DFT results

We ran ωB97M-V/SMD//B3LYP-D4 on the aqueous cleavage of the Si-Si bond of SiH(OSiH3)(SiH3)-SiH3 (a cluster model of silicon's native oxide) by water (helped by H3PO4) (3 further explicit waters, etchant at 1 mol/L, associative path) (remark: this method missed its lab check; the change with temperature is unreliable) and found that its activation free energy at 80 °C (largest rise from the reactants or any earlier minimum) is 134.6 kJ/mol, its log10 of the Eyring rate constant per bond (s⁻¹) at 80 °C and 1 M etchant is -7.0, its activation free energy at 160 °C (largest rise from the reactants or any earlier minimum) is 152.1 kJ/mol and its log10 of the Eyring rate constant per bond (s⁻¹) at 160 °C and 1 M etchant is -5.4.